Ca6CrSO7 (F-43m); CHGNet 0.3.0 (machine-learned potential); volume: 15.7 Å³/atom